Computed values

Task: estimate the r2SCAN+SOC result for the (112̄0) face of hexagonal BaAuGe (P6̄m2) (6.7 Å thin film).
Answer: vacuum work function 3.10 eV

Q: What does vdW-DF-cx give for gold replacing titanium (Au_Ti) in gamma-CuTi-type TiAg (1-in-16 replacement) (remark: doubtful: it includes the strain energy of another functional's geometry)?
A: The ΔE_sub is 0.17 eV.

Task: estimate the PBEsol result for cobalt replacing platinum (Co_Pt) in tetragonal CaPtGa₆ (P4/mmm) (1-in-4 replacement).
Answer: N(E) within ~0.4 eV of EF 0.306 states/eV per atom

Task: estimate the r2SCAN+rVV10 result for MnFe14Ga (Cmmm).
Answer: N(E) within ~0.4 eV of EF 0.719 states/eV per atom, spin polarization P close to the Fermi level -51.50 % and maximum atom-resolved spin moment 3.222 μB

Q: What does vdW-DF3-opt1 give for the (010) face of orthorhombic SrMgZn₂F₈ (Cmmm) (7.0 Å thin film)?
A: The E_vac − E_CBM is 3.58 eV.

Q: What does PBEsol give for Cs3RbBr4F4 (Amm2) (remark: doubtful)?
A: The directional harmonic mean hole mass ⟨1/mh*⟩⁻¹ is 2.793 mₑ.

Task: estimate the PBEsol result for a neutral nickel antisite on the cobalt site (Ni_Co) in tetragonal Co₄NiSi₅ (P4/m) (calculated in a cell of 30 atoms).
Answer: N(E) within ~0.4 eV of EF 0.540 states/eV per atom, spin polarization P close to the Fermi level -1.39 %, total magnetization of the cell 0.475 μB and maximum atom-resolved spin moment 0.084 μB

Task: estimate the GAM result for the (112̄0) face of hexagonal RbScTe₂ (P6₃/mmc) (4.3 Å thin film).
Answer: E_vac − E_CBM 2.90 eV

Task: estimate the r2SCAN+SOC result for a neutral rhodium vacancy (V_Rh) (8-fold site) in tetragonal Y₃ZrRh₄ (P4/mmm) (calculated in a cell of 32 atoms).
Answer: N(E) within ~0.4 eV of EF 0.568 states/eV per atom

Q: What does HSE06 give for the (101̄0) face of hexagonal ZrPdSi (P6̄2m) (5.7 Å thin film)?
A: The vacuum work function is 3.26 eV.

Q: What does TPSS give for monoclinic BaSr₂Mg₂As₄ (C2/m)?
A: The calculated bandgap energy is 0.00 eV.

Q: What does HSE06 give for the (101) face of tetragonal Ti₄CrGe₃ (I4/mcm) (4.4 Å thin film) (remark: doubtful: it includes the strain energy of another functional's geometry)?
A: The specific surface energy is 1.96 J m-2.

Q: What does AM05 give for a neutral gallium antisite on the indium site (Ga_In) (site 1 of 2) in triclinic In₂Ga₅Sb₇ (P1) (28-atom supercell, referenced to the pure elements) (remark: doubtful: it includes the strain energy of another functional's geometry)?
A: The E_f is -0.13 eV.

Q: What does LDA give for triclinic Rb₈SiGeO₈ (P1) (remark: doubtful: it includes the strain energy of another functional's geometry)?
A: The E_form is -2.06 eV/atom.

Task: estimate the LDA result for a (001) thin film of WAl (t ≈ 11 Å, outermost Al atoms replaced with Ga).
Answer: vacuum work function 4.21 eV

Task: estimate the TM result for the (100) surface of Pt2NiZn (I4/mmm) (3.9 Å film).
Answer: N(E) within ~0.2 eV of EF 0.952 states/eV per atom, spin polarization P close to the Fermi level -47.81 % and maximum atom-resolved spin moment 0.803 μB

Q: What does r2SCAN give for the (112̄0) face of rhombohedral CdS (R3m) (8.2 Å thin film)?
A: The valence band maximum below the vacuum level is 6.32 eV.
Measurements on CdS (phase not stated) find an ionisation energy of 7.26 eV (photothreshold).

Task: estimate the HSE06 result for the (001) face of monoclinic Co₂Ni₃Al₂ (C2/m) (11.2 Å thin film) (remark: doubtful: the run may have ended in a false, metastable or unconverged electronic or spin state).
Answer: vacuum work function 4.21 eV

Task: estimate the LDA result for monoclinic CsCuAs (C2/m).
Answer: N(E) within ~0.4 eV of EF 0.636 states/eV per atom

Task: estimate the r2SCAN result for BaRhCu2 (R3m) (remark: doubtful: the average over energy may be far from the value at the Fermi level itself, and can even change the other way).
Answer: N(E) within ~0.4 eV of EF 0.534 states/eV per atom

Task: estimate the r2SCAN result for a neutral tin interstitial (Snᵢ) in tetragonal SrMnSn (P4/nmm) (24-atom supercell, referenced to the pure elements).
Answer: E_f 2.23 eV

Q: What does r2SCAN give for a (110) thin film of Ti₄RhAg (t ≈ 8 Å, outermost Rh atoms replaced with Au)?
A: The vacuum work function is 4.06 eV.

Task: estimate the rev-vdW-DF2 result for titanium replacing zirconium (Ti_Zr) in rhombohedral Mg₃ZrCu₄ (R3̄m) (1-in-4 replacement).
Answer: N(E) within ~0.4 eV of EF 0.452 states/eV per atom

Task: estimate the PBEsol result for the (110) face of cubic CoPtSi (F4̄3m) (7.7 Å thin film).
Answer: specific surface energy 2.16 J m-2

Q: What does rMS-RPBEl give for zirconium replacing yttrium (Zr_Y) in tetragonal LaYRu₂Si₂ (P4mm) (1-in-4 replacement) (remark: doubtful: it includes the strain energy of another functional's geometry)?
A: The ΔE_sub is 0.36 eV.

Task: estimate the EAM (force field) result for cubic TaAlCu₄ (F4̄3m).
Answer: compression modulus 112 GPa

Task: estimate the PBEsol result for tetragonal CrPt₅ (P4/mmm).
Answer: E_form -0.12 eV/atom

Q: What does WC give for Sn substituting for Al in Ni2AlO4 (I41/amd) (1 in 4)?
A: The N(E) within ~0.4 eV of EF is 0.629 states/eV per atom, the spin polarization P close to the Fermi level is 33.40 %, the total magnetization of the cell is 13.17 μB and the maximum atom-resolved spin moment is 1.326 μB.

Q: What does HSE06 give for NaCoNi2O6 (C2/m)?
A: The calculated widest band gap in the vicinity of the Fermi level is 2.952 eV and the calculated HOMO-LUMO gap is 2.952 eV.

Task: estimate the r2SCAN result for lead replacing strontium (Pb_Sr) in trigonal SrAg₂S₂ (P3̄m1) (1-in-9 replacement).
Answer: ΔE_sub 3.70 eV

Q: What does HSE06 give for the (100) surface of MgCu2SiSe4 (I-42m) (14.2 Å film)?
A: The calculated bandgap energy is 1.78 eV.

Task: estimate the HSE06 result for monoclinic BaN₃Br (P2₁/m).
Answer: median optical excitation energy 8.883 eV